With LDA on r2SCAN+rVV10 geometries, we obtain for a freestanding (011)-oriented Hf0.5Zr0.5O2 thin film 8 cation layers thick, cut from the ferroelectric orthorhombic Pca2_1 phase (spontaneous polarization along c, Hf and Zr on alternating atomic planes, 2:1 F-for-O exchange, 2 O replaced per 37 Å² of each surface) (remark: not checked against measurements; includes the effect of the field from its faces' net charge; the bare film is only metastable) a surface reaction energy for HF on the bare film, per O swapped for 2 F with H2O eliminated (negative if downhill) of -2.444 eV.
Calculations on a Ga atom (neighbours O at 1.81, 1.82 and 1.85 Å; H at 1.64 Å; nearest metal Zn at 2.90 Å; 1.64 Å from the defect) at an O vacancy holding two H (charge 0; as two H on metals; the missing O was bonded to 1 Ga and 3 Zn; nearest metals Ga at 1.6 Å, Zn at 2.1 Å, Zn at 2.2 Å, Zn at 3.0 Å and Zn at 3.5 Å) in amorphous Ga-Zn oxide (Ga:Zn = 1:5) with LAK on r2SCAN geometries (remark: such values missed their lab check; a learned potential made the glass; includes a lasting rearrangement of the glass) yield a ⁷¹Ga quadrupolar coupling constant C_Q of -9.0 MHz and an electric field gradient asymmetry parameter of 0.76.
With HISS, we obtain for F on O's site in amorphous InGaZnO4 of low density (4.75 g/cm³) (at an O site originally bonded to Ga at 1.88 Å, Zn at 2.01 Å, In at 2.26 Å, In at 2.45 Å) (remark: a learned potential made the glass; not checked against measurements; one site in one model; includes a lasting rearrangement of the glass) a Fermi level, counted upwards from the conduction band minimum, at which the ion takes two electrons and parts into a neutral O vacancy and a distant ion (charge +1) of 0.39 eV.
Calculations on a complex of a Cd vacancy defect and P incorporated on the Te sublattice in cubic cadmium telluride (charge -2, C3v symmetry, local vibrational mode: the 2nd highest of 2) with PBEsol at r2SCAN's lattice (remark: may lie within the host's longitudinal optical band) yield a harmonic wavenumber for a supercell of 64 lattice sites with single-k-point sampling of 156 cm-1.
With HSE06-D3(BJ)//r2SCAN+rVV10, we obtain for the etch step *Ga + *OH + HF(g) + HF(g) → *Ga-F + HF(g) + H2O(g) (HF turning OH into H2O, with a second HF as the proton's relay) on hydroxylated β-Ga2O3(010) (5.8 nm⁻² terminal OH, 5.8 nm⁻² bridging OH) (in-plane cell area of 1.37 nm²) a theoretical electronic gap of the starting thin slab model, counting surface states of 4.62 eV, an E_HOMO − E_vac of the slab before reaction of -7.80 eV, an energy of the lowest unoccupied state of the initial slab, referenced to vacuum of -3.18 eV, a theoretical post-step slab gap (thin slab, incl. surface states, free of gaseous products) of 4.52 eV, a highest occupied energy level of the slab relative to vacuum after the reaction step and removal of any gaseous product of -7.92 eV and a vacuum-referenced energy of the slab's lowest unoccupied state after reaction and desorption of any volatile product of -3.41 eV.
Calculations on an In atom (bonded to 6 O; 3.83 Å from the defect) at interstitial H (charge -1; as H on metal; nearest metals In at 1.7 Å, Zn at 2.2 Å, Ga at 3.0 Å, In at 3.1 Å and In at 3.5 Å) in non-crystalline In–Ga–Zn oxide with [In]:[Ga]:[Zn] = 10:1:1 with r2SCAN meta-GGA (remark: such values missed their lab check, which had only other elements; a learned potential made the glass; usually not the lowest form at this charge; includes a lasting rearrangement of the glass) yield a ¹¹⁵In quadrupolar coupling constant C_Q of 247 MHz and an electric field gradient asymmetry parameter of 0.54.
Calculations on a loss peak (mostly the antisymmetric C-H stretch of CH3 bonded to Si) in the infrared difference spectrum (after less before, reacting groups only, field normal to the surface, 20 cm-1 line width) of the step O-H* + HfCl4 → O-HfCl3* + HCl on TMS-functionalized SiO2(101) (α-cristobalite, 2.4 OTMS and 2.4 OH per nm²) (simulation cell of 1.6 nm²) with r2SCAN+rVV10 (remark: such values missed their lab check in r2SCAN+rVV10; one of several forms of this termination; the product may have lower forms) yield a harmonic vibrational frequency of 3098 cm-1.
With harmonic transition-state theory on optB88-vdW//rev-vdW-DF2, we obtain for the reaction TaH3Cp2* → TaH3(Cp)* + (Cp)* on N-terminated ε-TaN(10-11) (remark: the same calculation in rev-vdW-DF2 missed its lab check on barriers; an adsorbate's ring lies on the surface, and has nearly left its metal; it probably has a faster way to split) a log10(k_f/s⁻¹) at 200 °C of 8.6, a log10(k_f/s⁻¹) at 300 °C of 9.5 and a log10(k_f/s⁻¹) at 400 °C of 10.1.
Calculations on the transition state for C diffusion into Ru(10-11) (1.5 C atoms per nm², between the lowest-energy site up to 2.15 Å below the surface and the lowest-energy site 2.15–4.3 Å below it) with rev-vdW-DF2 yield a C height above the topmost atoms of the clean surface of -3.41 angstrom, a shortest C–Ru distance of 1.84 angstrom and a q_Bader(C) of -0.63 e.
With PBEsol on r2SCAN geometries, we obtain for manganese on the zinc site at the (10-10) inversion domain boundary (IDB*) in zinc(II) oxide in P63mc, no. 186 (q = 0) (remark: not checked against measurements) an E_seg at the site nearest the fault plane, negative for binding of -0.015 eV.
Calculations on bare Pd(111) following oxygen adsorption, 7.6 × 10¹⁴ cm⁻² O added (cell area 0.79 nm²) with rev-vdW-DF2//r2SCAN+rVV10 (remark: a rebuilt layer, which a real surface needn't reach; its electronic state is in doubt; r2SCAN+rVV10 missed its lab check on level shifts; r2SCAN+rVV10's magnetism here may be an artefact) yield an E_vac − E_F of 6.19 eV and a ΔΦ relative to the unmodified surface of 0.69 eV.
Calculations on gaseous TiCl2(NH3) (name: amminedichlorotitanium) with binary-encounter-Bethe (BEB) theory on G0W0 levels//ωB97X-D3(BJ) (remark: not checked against measurements) yield a total ionization cross section at an incident electron energy of 8 eV of 0.0903 Å², a total ionization cross section at an incident electron energy of 10 eV of 0.358 Å², a total ionization cross section at an incident electron energy of 12 eV of 1.09 Å², a total ionization cross section at an incident electron energy of 15 eV of 3.43 Å², a total ionization cross section at an incident electron energy of 20 eV of 6.76 Å² and a total ionization cross section at an incident electron energy of 30 eV of 11.1 Å².
With r2SCAN meta-GGA, we obtain for titania in P42/mnm, no. 136 (rutile-type structure, shear on (110) along [001], other stresses relaxed) (remark: past the first instability in r2SCAN) an E_strain at shear strain γ = 24.5% of 227.9 meV atom⁻¹, an E_strain at shear strain γ = 26.2% of 255.3 meV atom⁻¹ and an E_strain at shear strain γ = 28% of 281.7 meV atom⁻¹.
Calculations on an In atom (bonded to 5 O; to 6 O without the defect; 2.55 Å from the defect) at an O vacancy holding one H (charge +1; as H on metal; the missing O was bonded to 3 In and 1 Zn; nearest metals In at 2.0 Å, Zn at 2.3 Å, In at 2.4 Å, In at 2.5 Å and Zn at 2.8 Å) in amorphous In-Ga-Zn oxide (In:Ga:Zn = 2:1:3) with r2SCAN meta-GGA (remark: such values missed their lab check, which had only other elements; a learned potential made the glass) yield a ¹¹⁵In quadrupolar coupling constant C_Q of 250 MHz and an electric field gradient asymmetry parameter of 0.73.
With DD-r2SCAN, we obtain for W on Al's site in alpha-Al2O3 in R-3c (net spin 0 μB at charge +3 and 1 μB at charge +2) (remark: a lower state was found; such values missed their lab check) an emission linewidth at 0 K for hole capture by the +2 charge state of 0.75 eV.
Calculations on Si incorporated on the Se sublattice in cubic zinc(II) selenide (neutral defect with 2 unpaired electrons, concentration 1 × 10²⁰ cm⁻³) with r2SCAN + T-matrix and Boltzmann transport (remark: this method missed its lab check; leaves out scattering by the defect's spin or reorientation; rough, as its electronic state depends on the k-points) yield a mean phonon scattering rate at 0.5 THz due solely to defect-induced IFC changes of 1.4 ns⁻¹, a mean phonon scattering rate at 1 THz due solely to defect-induced IFC changes of 160 ns⁻¹, a mean phonon scattering rate at 1.5 THz due solely to defect-induced IFC changes of 57 ns⁻¹, a mean phonon scattering rate at 2 THz due solely to defect-induced IFC changes of 48 ns⁻¹ and a mean phonon scattering rate at 3 THz due solely to defect-induced IFC changes of 35 ns⁻¹.
Calculations on fluorine interstitial at the 30-degree C-core basal-plane Shockley partial in silicon carbide in P63mc, no. 186 (4H polytype, Burgers vector 1/3⟨1-100⟩, line along ⟨11-20⟩, glide plane (0001), core structure: glide set, with its core atoms paired along the line, one defect per 12.3 Å of line) with HSE06 on r2SCAN geometries (remark: the same calculation in r2SCAN missed its lab check in Si) yield a dislocation binding energy for a Fermi level 0.46 eV above the valence band maximum, positive if attractive of 3.33 eV and a dislocation binding energy for a Fermi level 2.39 eV above the valence band maximum, positive if attractive of 3.58 eV.
Calculations on a polar tetragonal (P4mm) BaTiO3(001) slab between the (001) faces of two short-circuited platinum electrodes (17 cation planes thick, ending in BaO, fcc Pt strained to fit the film, abrupt single-domain model, with Pb in place of all the outermost cations at its top interface, polarized away from the top interface, at the interface that the polarization points toward) with r2SCAN+rVV10 (remark: not checked against measurements) yield a surface density of contacts between the film's Ba and the electrode's Pt of 31.8 per nm², a smallest interatomic separation between film-side Ba and electrode-side Pt of 3.15 angstrom and an average Ba–Pt contact length (Ba in the film, Pt in the electrode) of 3.97 angstrom.
Calculations on an In atom (with a share of the trapped electrons; neighbours O at 2.01, 2.16 and 2.19 Å; nearest metal In at 2.74 Å; 4.03 Å from the defect) at interstitial H (charge -1; as a hydroxyl; nearest metals In at 2.6 Å, In at 2.7 Å, In at 2.7 Å, In at 3.0 Å and In at 3.1 Å) in non-crystalline In–Ga–Zn oxide with [In]:[Ga]:[Zn] = 4:1:1 with r2SCAN meta-GGA (remark: such values missed their lab check, which had only other elements; a learned potential made the glass; it may ionize in a larger cell; metals trap two of the electrons, and in HSE06 such forms are almost never as stable as charge +1) yield a ¹¹⁵In quadrupolar coupling constant C_Q of -436 MHz and an electric field gradient asymmetry parameter of 0.33.
Calculations on surface Al(CH3)3 splitting into Al(CH3)2 and CH3, all adsorbed, on Al/Ni-terminated NiAl(110) precovered with 3.2 PF3 per nm² (A = 0.94 nm²) with r2SCAN+rVV10//rev-vdW-DF2 (remark: the same calculation in rev-vdW-DF2 missed its lab check on clean surfaces' barriers; it may split as it lands) yield an intrinsic activation energy of the surface step, from the adsorbed reactant of 0.03 eV.
Calculations on a bilayer of GaSe-type In2SeTe (Se-In-In-Te from the bottom) in AbbA CaaC stacking (site order: bottom to top, uppercase = anion) with r2SCAN+rVV10 (remark: not checked against measurements) yield a total energy relative to the AbbA BccB-stacked bilayer of 3.21 meV per unit cell, a potential step ΔV (upper minus lower vacuum) of 513.5 mV and an interlayer charge transfer (electrons moved from the lower to the upper layer) of 1.65 ×10¹² cm⁻².
Calculations on an isolated Mn adatom on the clean (010) surface of NiSi (space group Pnma, shortest axis b) with rev-vdW-DF2 (remark: the same calculation in r2SCAN+rVV10 missed its lab check on metal adatoms; the thin slab distorts; the surface is metastable, as it has a lower form) yield an E_ads (vs. isolated atom, negative = bound) of -3.859 eV.
With r2SCAN meta-GGA, we obtain for a P vacancy with added H near the interface of pseudomorphic In0.5Ga0.5As on InP(001) (2.3 Å from interface 1 on the InP side) (remark: one site in one model; not checked against measurements) a binding energy (positive if bound) relative to interstitial H 7.0 Å into the InP (Fermi level at the VBM of In0.5Ga0.5As) of 0.67 eV, a binding energy (positive if bound) relative to interstitial H 7.0 Å into the InP (Fermi level at mid-gap of In0.5Ga0.5As) of 0.82 eV and a binding energy (positive if bound) relative to interstitial H 7.0 Å into the InP (Fermi level at the CBM of In0.5Ga0.5As) of 1.00 eV.
With B3LYP-D4/C-PCM, we obtain for the first transition state in the aqueous cleavage of the Zr-O bond of Zr(OH)3-OZr(OH)3 (a cluster model of ZrO2) by HF2⁻ (6 further explicit waters, etchant at 1 mol/L, a path on which the metal first binds the new group; at this point: Zr-F forms) a Zr-O bond distance (bond to the leaving group) of 2.175 angstrom, an absolute value of the imaginary frequency of 80 cm-1, a length of the forming Zr–F bond of 2.668 angstrom and an angle between the incoming and leaving groups at the reaction center of 81 deg.